crystal	symmetry	case	theory	specific surface energy [J m-2]
Zr4TiSiSb2	I4/mcm	(310) surface	r²SCAN	1.6
LiZnInF6	P321	(10-10) surface	r²SCAN	0.7
BaY2NiO5	Immm	(013) surface	r²SCAN	1.1
CsLaS2	R-3m	(10-11) surface	r²SCAN	0.5
Ti3NbAl2	P-3m1	(11-20) surface	r2SCAN+rVV10	2.3
CdI2-type germanium diiodide	-	(0001) surface	r2SCAN+rVV10	0.1
scandium(III) selenide (Sc2Se3)	Fddd	(010) surface	r2SCAN+rVV10	0.6
Cu2CdGeTe2Se2	Fmm2	(011) surface	r2SCAN+rVV10	0.5
Tl3S2	Pm	(11-2) surface	r2SCAN+rVV10	0.4
Li2HgBi	Fm-3m	(311) surface	r2SCAN+rVV10	0.6
tetrafluoroethylene (C2F4)	P2_1/c	(10-1) surface	r2SCAN+rVV10	0.1
A15 Ta3Sn	-	(111) surface	r²SCAN	2.1
D03 FeCo3	-	(111) surface	r²SCAN	2.6
ErIrGe2	Immm	(105) surface	r²SCAN	1.2
Nb6InSb	Pm-3	(321) surface	r²SCAN	2.1
Si2S	Cmcm	(010) surface	r2SCAN+rVV10	0.1
SrCaTl	Pnma	(100) surface	r²SCAN	0.6
Cu2BeGeS4	I-42m	(001) surface	r²SCAN	0.7
Zr4Pd2O	Fd-3m	(100) surface	PBEsol	2.0
NaSrB12	Fm-3m	(311) surface	r²SCAN	2.1
CaAuP	P6_3/mmc	(10-12) surface	r²SCAN	0.8
Ba3IrN3	P6_3/m	(20-21) surface	r²SCAN	0.6
potassium aurate (KAuO2)	Pmmm	(010) surface	r2SCAN+rVV10	0.5
ordered Hf0.75Zr0.25	P6_3/mmc	(11-22) surface	r²SCAN	2.1
AgTe2	Pa-3	(201) surface	r²SCAN	0.3
ilmenite-type MnSnO3	R-3	(0001) surface	r²SCAN	0.7
SrRh2B2	Fddd	(110) surface	r²SCAN	1.4
La2UTc2	C2/c	(20-1) surface	r2SCAN+rVV10	1.3
Mn5Co6Ga	Cmmm	(100) surface	r²SCAN	2.3
inverse trirutile Cr2WO6	P42/mnm	(100) surface	r2SCAN+U	1.6
Pb2P2Se6	P21/c	(011) surface	r2SCAN+rVV10	0.3
LaBiTe	Pnma	(210) surface	r2SCAN+rVV10	0.8